First-principles data

Ti3C (space group Immm, no. 71), (010) facet, 12.5 Å thin film; BLYP (remark: doubtful: it includes the strain energy of another functional's geometry); surface energy γ: 1.51 J/m2
CuInO3 (space group R3m), (11-20) surface, 5.1 Å film; HSE06 (remark: doubtful: it includes the strain energy of another functional's geometry); surface energy γ: 0.95 J/m2
ordered Mg0.8Cd0.2Te (space group R3m, no. 160), (11-20) facet, 4.6 Å thin film; r2SCAN; surface energy γ: 0.31 J/m2
KTlO2 (space group R-3m, no. 166), (11-20) facet, 5.2 Å thin film; PBEsol; surface energy γ: 0.62 J/m2
V8Mo (space group I4/mmm, no. 139), (100) facet, 17.9 Å thin film; HSE06 (remark: doubtful: it includes the strain energy of another functional's geometry); surface energy γ: 2.64 J/m2
CaAg3Ga3 (space group P21/m, no. 11), (010) facet, 10.9 Å thin film; r2SCAN (remark: doubtful: it includes the strain energy of another functional's geometry); surface energy γ: 0.80 J/m2
MoNi2Cu (space group P4/mmm, no. 123), (110) facet, 7.3 Å thin film; mBEEF (remark: doubtful: it includes the strain energy of another functional's geometry); surface energy γ: 2.29 J/m2
NbNi2Al (space group P4/mmm, no. 123), (110) facet, 5.9 Å thin film; PBEsol; surface energy γ: 2.21 J/m2
LaBS3 (space group P21/m), (100) surface, 5.0 Å film; LAK (remark: doubtful: it includes the strain energy of another functional's geometry); surface energy γ: 0.25 J/m2
LaGa3 (space group C2/m, no. 12), (100) facet, 10.9 Å thin film; PBEsol+D3(BJ) (remark: doubtful: it includes the strain energy of another functional's geometry); surface energy γ: 1.40 J/m2
CsLiSeO4 (space group F-43m, no. 216), (110) facet, 14.4 Å thin film; r2SCAN+rVV10; surface energy γ: 0.40 J/m2
Ti2W (space group I4/mmm, no. 139), (110) facet, 6.8 Å thin film; r2SCAN; surface energy γ: 2.31 J/m2
Rb2LiAlH6 (space group Fm-3m), (110) surface, 11.3 Å film; MACE-MPA-0 (machine-learned potential); surface energy γ: 0.37 J/m2
CoFe (space group Pm-3m, no. 221), (110) facet, 9.9 Å thin film; SevenNet-0 (machine-learned potential); surface energy γ: 2.05 J/m2
Ba2IrO4 (space group I4/mmm, no. 139), (100) facet, 4.0 Å thin film; SCAN+rVV10 (remark: doubtful: it includes the strain energy of another functional's geometry); surface energy γ: 1.00 J/m2
MgTaPt2 (space group P4/mmm, no. 123), (110) facet, 12.1 Å thin film; PBEsol; surface energy γ: 2.16 J/m2
Mo2IrNiGe2 (space group P-4m2), (001) surface, 12.6 Å film; r2SCAN; surface energy γ: 1.43 J/m2
Sr2Ni2As2N (space group C2/m, no. 12), (010) facet, 7.9 Å thin film; r2SCAN; surface energy γ: 1.00 J/m2
IrNi (space group I41/amd, no. 141), (001) facet, 11.2 Å thin film; LDA (remark: doubtful: it includes the strain energy of another functional's geometry); surface energy γ: 3.86 J/m2
Sc4PdNi3 (space group R-3m, no. 166), (10-10) facet, 3.9 Å thin film; HSEsol (remark: doubtful: it includes the strain energy of another functional's geometry); surface energy γ: 1.61 J/m2
BaScAu (space group P4/nmm, no. 129), (100) facet, 7.2 Å thin film; BEEF-vdW (remark: doubtful: it includes the strain energy of another functional's geometry); surface energy γ: 0.71 J/m2
Zr2ZnN (space group Cmcm), (001) surface, 6.6 Å film; HISS (remark: doubtful: it includes the strain energy of another functional's geometry); surface energy γ: 1.76 J/m2
Fe5Al6 (space group Immm), (001) surface, 5.9 Å film; MEAM (force field); surface energy γ: 1.65 J/m2
PbSnSSe (space group Cm, no. 8), (010) facet, 6.3 Å thin film; PBEsol; surface energy γ: 0.47 J/m2
Sr3Cu2O5 (space group Immm, no. 71), (010) facet, 5.9 Å thin film; r2SCAN; surface energy γ: 1.13 J/m2
Nb2MoGa2 (space group P4/mbm, no. 127), (100) facet, 6.7 Å thin film; HISS (remark: doubtful: it includes the strain energy of another functional's geometry); surface energy γ: 2.91 J/m2
Co2PtNiCu4 (space group P3m1, no. 156), (11-20) facet, 5.1 Å thin film; HISS (remark: doubtful: it includes the strain energy of another functional's geometry); surface energy γ: 1.37 J/m2
L12 TiPd3, (311) facet, 4.7 Å thin film; EAM (force field); surface energy γ: 1.64 J/m2
ordered Ba0.75Ca0.25 (space group P4/mmm, no. 123), (110) facet, 6.8 Å thin film; r2SCAN+SOC; surface energy γ: 0.34 J/m2
W2Co3Pt4 (space group C2/m, no. 12), (100) facet, 12.1 Å thin film; PBEsol; surface energy γ: 3.10 J/m2
SrLa4Pt4 (space group I4/m), (100) surface, 14.3 Å film; SevenNet-l3i5 (machine-learned potential); surface energy γ: 0.43 J/m2
Ti8In (space group I4/mmm, no. 139), (001) facet, 7.8 Å thin film; r2SCAN; surface energy γ: 1.83 J/m2